Calculated properties

crystal	symmetry	method	result
FeNi₈B₂	No. 12	r2SCAN meta-GGA	DOS(E_F) 0.69 per eV per atom
Hf₃CuSi₃	No. 12	r2SCAN meta-GGA	volume per atom 16.1 A^3/atom
Ba2SrReO6	R-3	r2SCAN meta-GGA	electron effective mass m_n* (density of states) 4.1 m_0; effective DOS N_c (T = 300 K) 2.1e+20 cm⁻³; splitting between the lowest CB and the next like-spin CB 0.00 eV; spin splitting between the conduction band edges 0.11 eV; hole effective mass m_h* 2.8 m_0; m*_DOS,h 8.0 m_0
BaLa2BeO5	P21/c	r2SCAN meta-GGA	calculated bandgap 4.43 eV